Calculated properties

1. bare TiN(100) versus amorphous SiO2 with 4.1 OH per nm², initial uptake of (benzene)(1,3-cyclohexadiene)ruthenium after the inhibitor acetic acid (100 Pa; a layer with a one-molecule gap in each cell wherever it stays), P_prec = 10 Pa: transition-state theory on r2SCAN+rVV10 (no better than guessing on published processes) (remark: this method missed its lab check on sticking probabilities; first steps on ideal surfaces, not a film's selectivity; one patch of a glass that a learned potential made; the limits are for a further step that takes 1 s or no time; the slab has a lower form; this approach missed its lab check on selectivity; uptake on SiO2 is rough; uptake on TiN(100) is rough) lower limit of log10 of the uptake rate on TiN(100) over that on SiO2 (150 °C) 9.0, lower limit of log10 of the uptake rate on TiN(100) over that on SiO2 (250 °C) 5.2, upper limit of log10 of the uptake rate on TiN(100) over that on SiO2 (150 °C) 20.8, upper limit of log10 of the uptake rate on TiN(100) over that on SiO2 (250 °C) 19.6